DFT results

crystal & symmetry & functional & result \\
\hline
Ba$_5$Pb$_3$ & I4/mcm & r2SCAN meta-GGA & formation energy -0.74 eV per atom \\
BaPt$_4$Se$_6$ & C2/m & r2SCAN meta-GGA & net magnetic moment 0.00 μB per atom \\
Eu$_2$SiO$_4$ & P2$_1$/m & r2SCAN meta-GGA & formation energy -3.16 eV per atom \\
Lu$_2$Mg$_2$Co$_{15}$ & R-3m & r2SCAN meta-GGA & net magnetic moment 1.24 μB per atom \\